Calculated properties

RPBE ΔSCF on r²SCAN+rVV10 geometries run on bare Ti(0001), surface Ti atom (bonded to 9 Ti, and to O and C of the adsorbate; level with the adsorbate-free surface's top heavy atom; one of 3 alike) beside reacted acetic acid (split into C2H3O (on Ti) and OH (on Ti)), coverage 0.84 per nm² (remark: its lab check passed, but had no case like this; other products may be lower) finished: core-level Ti 2p3/2 binding energy (from the Fermi level, calibrated to one measured line) = 453.74 eV, core-level Ti 2p3/2 binding-energy shift (relative to the substrate's own line) = 0.00 eV
LAK ΔSCF on r²SCAN geometries run on monoclinic HfO2(010) slab contacted on both sides by TiN(001), with a surplus of 7.5 O atoms nm⁻², Ti atom (bonded to 4 N at 1.93 to 2.19 Å and 1 C at 2.08 Å; bonded to the added C; 0.3 Å into the electrode from the electrode's outer plane) at C on O's site (1.0 Å outside the electrode's outer plane) in a stack (remark: atoms' shifts narrowly missed their lab check; one small model of the interface; includes a wider rearrangement of the stack; atoms move off their sites) finished: core-level Ti 2p3/2 binding energy (from the Fermi level, calibrated to one measured line) = 455.30 eV, core-level Ti 2p binding-energy shift (relative to the mean line inside the electrode without the defect) = 0.28 eV
PBEsol ΔSCF on r²SCAN+rVV10 geometries run on bare TiN(111), ending in Ti, surface Ti atom (bonded to 3 N, and to 2 O of the adsorbate; 0.1 Å above the adsorbate-free surface's top heavy atom) beside reacted RuO4 (split into Ru (on Ti) and 4 × O (on Ti)), surface coverage 1.08 nm⁻² (remark: its lab check passed, but had no case like this; its calibration, in a metal, may not carry over; other products may be lower) finished: core-level Ti 2p3/2 binding energy (from the Fermi level, calibrated to one measured line) = 454.83 eV
PBEsol ΔSCF on r²SCAN+rVV10 geometries run on hydroxylated (001) surface of anatase TiO2 with 4.7 terminal OH groups per nm², surface Ti atom (bonded to 5 O, and to O of the adsorbate; 1.4 Å below the adsorbate-free surface's top heavy atom) beside the adsorbed product of the step O-TiF3* + H2O → O-TiF2(OH)* + HF (earlier: TiF4 binds at O-H and loses F as HF), surface coverage 0.78 nm⁻² (remark: its lab check passed, but had no case like this; the real surface's full reconstruction is left out; its calibration, in a metal, may not carry over; the product may have lower forms; less sure for a transition metal in a compound) finished: core-level Ti 2p3/2 binding energy (from the vacuum level of the adsorbate-free surface, calibrated to one measured line) = 462.98 eV